Computed values

We ran r²SCAN+rVV10 on the band of the bend of OH bonded to Mo (the higher in wavenumber of 2 such; one mode per cell) at the reacting site after the step O-MoCl3(OH)* + H2O → O-MoCl2(OH)2* + HCl (earlier: MoCl5 binds at O-H and loses Cl as HCl, then H2O replaces the grafted group's Cl with OH, releasing HCl) on OH-terminated α-cristobalite SiO₂(101) with 4.9 single Si-OH groups per nm² (slab model with a cell area of 1.6 nm²) (remark: such values missed their lab check in r2SCAN+rVV10; the product may have lower forms) and found that its band position (harmonic approximation) is 1131 cm^-1 and its harmonic wavenumber after deuteration (H → D) is 827 cm^-1. We ran LAK on r²SCAN geometries on a Ga atom (bonded to 4 O; 3.84 Å from the defect) at interstitial H (charge +1; as a hydroxyl; nearest metals Ga at 2.3 Å, Ga at 2.4 Å, In at 2.5 Å, Ga at 3.0 Å and In at 3.0 Å) in non-crystalline In-Ga oxide of metal composition In:Ga = 1:2 (remark: such values missed their lab check; a learned potential made the glass) and found that its ⁷¹Ga C_Q is 14.3 MHz. When a Ga atom (with a share of the trapped electrons; neighbours O at 1.91, 1.91, 2.04 and 2.28 Å; nearest metal Ga at 2.46 Å; 4.2 Å from the defect) at interstitial H (charge -1; as a hydroxyl; nearest metals Zn at 2.4 Å, Ga at 2.4 Å, Ga at 2.4 Å, Zn at 2.5 Å and Ga at 2.6 Å) in non-crystalline Ga-Zn oxide of metal composition Ga:Zn = 2:1 is calculated with HSE06 ΔSCF on r²SCAN geometries (remark: not checked against measurements; a learned potential made the glass; metals trap two of the electrons; includes a lasting rearrangement of the glass; without the cell's charged background, about 0.2 eV higher per unit of positive charge), the Ga 2p chemical shift in binding energy, referenced to the average of all Ga sites in the defect-free film is -0.61 eV. We ran TASK on r²SCAN geometries on magnesium-doped 4H-SiC (P6_3mc) with [Mg_C] = 7.6×10²⁰ cm⁻³ (1.56% of that sublattice) (periodic dopant array (neutral), hexagonal site, first shell 4 Si, lattice not relaxed for doping (undoped r2SCAN), Cs point group at the site, without SOC) (remark: not checked against measurements; another form is close in energy, and other methods may prefer it) and found that its doping-induced valence band edge shift (aligned at the host cores) is -0.086 eV, its VBM spectral weight is 89 %, its VBM weight on Mg is 0.3 %, its energy of the minority-spin valence band edge relative to the majority-spin edge is 0.023 eV, its change in CBM energy due to doping, with the host atom cores as reference is 0.100 eV and its retained spectral weight at the conduction band minimum (CBM) is 79 %. We ran harmonic transition-state theory on rev-vdW-DF2 on the reaction Al(CH₃)₂Cl* → Al(CH₃)Cl* + CH₃* on Al-terminated Al₃Ta(110) precovered with 8.6 CH₃O per nm² (periodic surface cell of 1.4 square nanometres) (remark: this method missed its lab check on clean surfaces' barriers; the layer has a lower arrangement that the search missed; the surface itself rearranges; the layer rearranges into a higher form than its reference, and a lower one may exist; may be too fast, as any rise to the separated fragments isn't counted) and found that its decadic logarithm of the reactive sticking coefficient at 300 °C in the absence of blocking by the layer is -18.2. When the gas-phase reaction Y(SiH3)Cl2 → YCl2 + SiH3 is calculated with a collision-limit estimate on ωB97M-V//PBE0-D3(BJ) (remark: not checked against measurements), the upper-bound log10 k(p→∞) at 400 °C, with k in s⁻¹ is -1.7. When a Si dangling bond (backed by two Si and one O) with added H near the interface of Al-doped HfO2/SiO2 on Si(001) (in the silicon layer, 0.5 Å away from interface 4 with SiO₂, bottom (001) face) is calculated with r2SCAN (remark: one site in one model; a lower structure may be missing; the same calculation in HSE06 missed its lab check), the binding energy referenced to interstitial hydrogen 6.5 Å inside the silicon (positive when bound, Fermi level at the silicon valence band edge) is 2.36 eV, the H binding energy referenced to an interstitial site 6.5 Å inside the Si (Fermi level at the center of the Si bandgap, positive if favorable) is 2.74 eV and the H binding energy referenced to an interstitial site 6.5 Å inside the Si (Fermi energy at the CBM of Si, positive if favorable) is 2.71 eV. When gaseous Ta(NMe2) (name: (dimethylamido)tantalum) is calculated with binary-encounter-Bethe (BEB) theory on G0W0 levels//ωB97X-D3(BJ) (remark: not checked against measurements), the total EI cross section (8 eV) is 1.10 Å², the total EI cross section (10 eV) is 2.78 Å², the total EI cross section (12 eV) is 4.33 Å², the total EI cross section (15 eV) is 6.43 Å², the total EI cross section (20 eV) is 9.72 Å² and the total EI cross section (30 eV) is 13.7 Å². When an O atom (bonded to 2 In and 1 Zn; 2.45 Å from the defect) at an O vacancy with one H 2.2 Å away (charge -1; as H on metal; the missing O was bonded to 3 In and 1 Ga; the metals nearest to the vacant site are Ga at 1.6 Å, In at 2.2 Å, In at 2.5 Å, In at 2.5 Å and Ga at 3.4 Å) in amorphous InGaZnO_x (In/Ga/Zn molar ratio 2/1/2) is calculated with r2SCAN (remark: such values missed their lab check; a learned potential made the glass; it may ionize in a larger cell; metals trap two of the electrons, and in HSE06 such forms are almost never as stable as charge +1), the nuclear quadrupole coupling constant C_Q of ¹⁷O is 4.52 MHz and the η_Q is 0.41. When the gas-phase protolysis MoO(CH3O)2Cl2 + CH3OH → MoO(CH3O)3Cl + HCl is calculated with ωB97M-V//ωB97X-D3(BJ) (remark: this method missed its lab check on activation energies; the saddle lies below the separated products), the 298 K activation enthalpy for the singlet channel measured from the separated-reactant asymptote is -4.1 kJ mol⁻¹. We ran HSE06 on iridium replacing zinc (Ir_Zn) in wurtzite ZnO [P6₃mc] (charge +2, spin 1/2, about Cs symmetry, nucleus: O with 1 Ir at 1.92 Å and 3 Zn at 2.03 to 2.11 Å, 1.92 Å from the atom with the most spin) (remark: sensitive to the k-mesh) and found that its ¹⁷O hyperfine coupling (A_xx + A_yy + A_zz)/3 is -24.5 MHz, its axial component of the ¹⁷O hyperfine tensor, (A∥ − A_iso)/2 is -16.4 MHz, its ¹⁷O quadrupolar coupling constant C_Q is 5.30 MHz, its quadrupolar asymmetry parameter η_Q is 0.13, its Voronoi spin population of the atom is 0.090 electrons and its s-projected spin magnetization within the atom's PAW sphere is 0.003 electrons. When lithium at an interstitial site (Liᵢ) in cubic AlSb is calculated with HSE06 (remark: a lower state may be missing; this method missed its lab check), the highest stable defect charge state is 1 e and the lowest stable charge state q is 0.00 e. We ran HSE06 on r²SCAN geometries on a Zn atom (bonded to 4 O; 3.74 Å from the defect) at an O vacancy with one H 2.1 Å away (charge -1; as H on metal; the missing O was bonded to 1 Ga and 2 Zn; the metals nearest to the vacant site are Ga at 1.4 Å, Zn at 1.7 Å, Zn at 1.7 Å, Zn at 2.9 Å and Ga at 3.2 Å) in amorphous Ga-Zn oxide (Ga:Zn = 1:5) (remark: such values missed their lab check; a learned potential made the glass; metals trap two of the electrons, and in HSE06 such forms are almost never as stable as charge +1) and found that its ⁶⁷Zn quadrupole coupling C_Q (eQV_zz/h) is 31.7 MHz. When an O atom (of a hydroxyl; neighbours Zn at 1.98 Å (which has 4 O), Zn at 2.00 Å (4 O), In at 2.20 Å (5 O); H at 1.007 Å; 1.01 Å from the defect) at interstitial H (charge +1; as a hydroxyl; nearest metals Zn at 2.4 Å, Zn at 2.4 Å, In at 2.6 Å, Ga at 2.7 Å and In at 2.9 Å) in amorphous InGaZnO_x (In/Ga/Zn molar ratio 5/1/6) (broadening of 1 eV, energy axis shifted so the ZnO peak matches experiment) is calculated with r²SCAN with a full core hole (remark: not checked against measurements; a learned potential made the glass), the maximum cross section σ_max of the sole O K-edge absorption peak is 1.56 Mb. We ran HSE06 on Au on Al's site in Ga7AlAs8 [F-43m] (an ordered alloy) (remark: may be too deep) and found that its zero-phonon line (ZPL) for hole capture at q = -2 is 0.88 eV, its Franck-Condon shift d_FC for capture of a hole by a center of charge -2 is 0.11 eV, its mean phonon energy E_ph for capture of a hole by the -2 charge state is 24 meV, its lower bound on the HR factor for hole capture at charge -2 is 4.8, its classical energy barrier for hole capture by multiphonon emission at charge -2 is 1.29 eV and its emission peak energy for radiative hole capture in charge state -2 is 0.77 eV. When one Ag atom adsorbed on the Ti(0001) slab with an applied equibiaxial tensile strain of 3% is calculated with r²SCAN+rVV10 (remark: not checked against measurements), the minimum activation energy for surface diffusion by hopping is 0.057 eV.